{"compound": "K3TaSe2Po2", "space_group": "Fmm2, #42", "system": "substitutional tellurium impurity at the polonium site, 1 in every 8 substituted", "method": "HSE", "unit-cell edge length a [Å]": 11.22, "lattice parameter b [Å]": 12.58, "lattice parameter c [Å]": 8.732, "avg. dopant–NN distance [Å]": 2.651, "per-atom volume change ΔV/V_0 [%]": -0.258}
{"compound": "indium monotelluride", "system": "neutral tellurium vacancy in a sheet, indium-rich, 36 atoms/cell", "method": "PET-OMat-S (machine-learned potential)", "energy of formation [eV]": 1.4}
{"compound": "Zr2NbPt9", "space_group": "P4/mmm", "system": "neutral C interstitial, 24-atom cell, from the pure elements", "method": "r²SCAN", "energy of formation [eV]": 2.4}
{"compound": "Mo4S5Te3", "space_group": "Pm", "system": "neutral Te-on-S antisite (site 5 of 5), 24-atom cell", "method": "GW (G₀W₀@r²SCAN)", "theoretical widest gap in the density of states around E_F [eV]": 1.086, "theoretical electronic gap between occupied and empty levels [eV]": 1.086}
{"compound": "Pt5Zn2Al", "space_group": "Pbam, #55", "system": "substitutional gold impurity at the platinum site (next to 1 Al, 7 Pt and 4 Zn), 1 in every 20 substituted", "method": "r²SCAN+SOC", "average DOS within approximately ±0.4 eV of the Fermi level [states/eV per atom]": 0.319}
{"compound": "Na4GaI5", "space_group": "C2/m", "method": "GGA-PBEsol", "hole effective mass (harmonic mean over directions) [m0]": 0.998, "G_Hill [GPa]": 8.96, "VRH Young's modulus [GPa]": 23.01, "Poisson's ratio from the Hill-averaged bulk and shear moduli": 0.285, "longitudinal wave speed c_L in a polycrystal [km s⁻¹]": 2.729}
{"compound": "SrBeAsH", "space_group": "P4/nmm, #129", "system": "neutral arsenic antisite on the beryllium site, 32-atom supercell", "method": "LAK", "remark": "doubtful", "net spin magnetization integrated over the cell [μB]": 0.259, "highest spin magnetic moment among all atomic sites [μB]": 0.047}
{"compound": "Sc2FeCo3", "space_group": "P63/mmc", "method": "PBEsol+SOC", "net magnetic moment μ [μB per atom]": 0.7}
{"compound": "Co4Ga3Sn", "space_group": "R-3m, #166", "system": "substitutional aluminum impurity at the tin site, 1 in every 4 substituted", "method": "GGA-PBEsol", "remark": "doubtful", "net spin magnetization integrated over the cell [μB]": 6.032}
{"compound": "Hf6Ir5Rh", "space_group": "P-1, #2", "system": "neutral iridium antisite on the hafnium site (site 1 of 3), 24-atom cell, μ_i = μ_i(pure element)", "method": "DFT-LDA", "remark": "doubtful: it includes the strain energy of another functional's geometry", "energy of formation [eV]": 3.3}
{"compound": "Ti3Ir2CuGaAl2", "space_group": "Amm2, #38", "system": "neutral gallium antisite on the iridium site, 27-atom supercell", "method": "DFT-LDA", "average DOS within approximately ±0.4 eV of the Fermi level [states/eV per atom]": 0.579}
{"compound": "La2Pd4P3 (100) surface", "space_group": "I-4m2, #119", "system": "t_film = 4.2 Å", "method": "HSE", "average DOS within approximately ±0.2 eV of the Fermi level [states/eV per atom]": 0.428}